DFT results

| Formula | Symmetry | observed | Method | Result |
|---|---|---|---|---|
| Hg3 Th1 | P6$_3$/mmc, No. 194 | - | r²SCAN | reflectance (450 nm) 42 %; reflectance (550 nm) 61 %; reflectance (633 nm) 69 %; reflectance (650 nm) 70 % |
| B4 Ru1 Y1 | Pbam, No. 55 | - | r²SCAN | interband ε2 (3 eV) 14; interband ε2 (5 eV) 10 |
| Ir1 Ni3 Si4 Y2 | P-4m2, No. 115 | - | r²SCAN | states at the Fermi level per eV per atom of its element (Y 4d) 0.56; states at the Fermi level per eV per atom of its element (Ni 3d) 0.40; states at the Fermi level per eV per atom of its element (Ir 5d) 0.58; states at the Fermi level per eV per atom of its element (Si 3p) 0.26 |
| Bi1 Ga1 Mg2 O6 | R3, No. 146 | - | r²SCAN | gap slope with pressure 33.0 meV/GPa; calculated gap slope with log volume -5.39 eV; calculated least direct gap slope with log volume -5.52 eV; hydrostatic bulk modulus 163 GPa |
| Pb1 S2 | Pnnm, No. 58 | - | r²SCAN shifted to the HSE06 gap with spin–orbit coupling | refractive index at 589 nm (along a) 3.43; refractive index at 589 nm (along b) 2.74; refractive index at 589 nm (along c) 3.19 |
| Ga2 La2 Si1 | Cmcm, No. 63 | - | r²SCAN | states at the Fermi level per eV per atom of its element (La 5d) 0.67; states at the Fermi level per eV per atom of its element (La 4f) 0.064; states at the Fermi level per eV per atom of its element (Ga 4s) 0.015; states at the Fermi level per eV per atom of its element (Ga 4p) 0.30; states at the Fermi level per eV per atom of its element (Si 3p) 0.12 |
| As1 Ge1 Rh2 | Pmn2$_1$, No. 31 | - | r²SCAN | nearest neighbours (Rh–As) 2.44 Å; nearest neighbours (Rh–Ge) 2.45 Å |
| As1 C2 Nb4 Sn1 | P-6m2, No. 187 | - | r²SCAN | absorption of a small sphere in water (400 to 700 nm) 14 μm²/μm³; absorption of a small sphere in water (700 to 1350 nm) 5.5 μm²/μm³ |
| GeO2 | I41/amd | GeO2 (phase not stated): formation enthalpy = -580 kJ/mol, or -2.004 eV/atom (298 K) | r²SCAN | formation energy -1.74 eV/atom |
| Cu1 Ge1 Pu1 Te3 | P2$_1$/m, No. 11 | - | r²SCAN+rVV10 | field gradient Vzz (Cu) 1.59 ×10²¹ V/m²; field gradient's asymmetry (Cu) 0.47; quadrupole coupling size (Cu) 8.48 MHz; highest NQR line (Cu) 4.40 MHz; field gradient Vzz (Ge) -4.54 ×10²¹ V/m²; field gradient's asymmetry (Ge) 0.55 |
| Rb2PdC2 | P-3m1 | - | r²SCAN | shear modulus 14.3 GPa; Young's modulus 37.6 GPa; Poisson ratio 0.32; density 3.78 g/cm³; hydrostatic bulk modulus 26.2 GPa; universal anisotropy index 12 |
| 4H-SnSe$_2$ | - | SnSe2 (CdI2 type, P-3m1): band gap = 1.03 eV (single crystal, 77 K, indirect, forbidden transitions, phonon energy ignored, optical absorption edge) | HSE | calculated band gap 1.10 eV |
| Cu2 F8 Y1 | I422, No. 97 | - | r²SCAN | permittivity at 633 nm (ε1) 2.8; permittivity at 633 nm (ε2) 0.10 |
| Ca5MgGa2 | I4/mcm | - | r²SCAN | volume 31.7 Å³/atom |
| Fe7 O12 Zn2 | I4$_1$/amd, No. 141 | - | r²SCAN+U | elastic constant (C11) 291 GPa; elastic constant (C12) 104 GPa; elastic constant (C13) 148 GPa; elastic constant (C33) 259 GPa; elastic constant (C44) 92.1 GPa; elastic constant (C66) 43.6 GPa |
| Eu1 Fe1 O7 P2 | P-1, No. 2 | - | r²SCAN+U | volume 12.2 Å³/atom |
| Ge2 Na1 O6 Y1 | C2/c, No. 15 | - | r²SCAN | electron mass (at 8° from c) 0.39 m_e; electron mass (at 8° from the normal to the bc plane) 0.47 m_e; electron mass (along b) 0.53 m_e |
| Mg1 Zn2 Zr1 | P4/mmm, No. 123 | - | r²SCAN | states at the Fermi level 0.38 per eV per atom |
| Cu2MgAlTe4 | I-42m | - | r²SCAN+rVV10 | field gradient Vzz (Cu) 0.42 ×10²¹ V/m²; field gradient's asymmetry (Cu) 0.00; quadrupole coupling size (Cu) 2.23 MHz; highest NQR line (Cu) 1.11 MHz; field gradient Vzz (Mg) 0.09 ×10²¹ V/m²; field gradient's asymmetry (Mg) 0.00 |
| Al1 Gd2 Ge2 | C2/c, No. 15 | - | r²SCAN | site moments (Gd) 7.21 μB; site moments (Al) -0.04 μB; site moments (Ge) -0.06 μB |
| Cl8 Cu2 Pu1 | P-1, No. 2 | - | r²SCAN+U+rVV10 | mean Bader charge (Cu) 1.01 e; mean Bader charge (Pu) 2.26 e; mean Bader charge (Cl) -0.54 e |
| Li4PN3 | Cc | - | r²SCAN | electron mass (at 4° from c) 0.47 m_e; electron mass (along b) 0.57 m_e; electron mass (at 4° from the normal to the bc plane) 0.83 m_e |
| C4H6CaN6O8P2 | P21/c | - | r²SCAN+rVV10 | mean Bader basin volume (Ca) 11.7 Å³; mean Bader basin volume (C) 4.3 Å³; mean Bader basin volume (P) 3.2 Å³; mean Bader basin volume (O) 18.9 Å³; mean Bader basin volume (N) 15.7 Å³; mean Bader basin volume (H) 2.6 Å³ |
| Cs3TiOF5 | I4mm | - | r²SCAN shifted to the HSE06 gap | refractive index at 589 nm (across c) 1.55; refractive index at 589 nm (along c) 1.65 |